Formula; Symmetry; System; Method; Calculated band gap [eV]
C8H8O2Se2; P-1; -; rVV10; 0.91
monoclinic AgAlGeS4; C2; -; HSE06; 2.53
trigonal MgHg5SeTe5; P3m1; -0.75% uniaxial strain along [1-100]; HSE06; 0.18
monoclinic Ba2La2Cu2Se3S3; Pm; +4.5% biaxial strain in the (001) plane; B3PW91; 2.41
rhombohedral CdPbSSe; R3m; -; LDA; 0.78
Ga8As7Sb; I-42m; -; TASK; 1.27
triclinic C17H22B10; P-1; at 1.5 GPa; optPBE-vdW; 1.83
rhombohedral BePb3Te3S; R3m; -; PBEsol; 0.45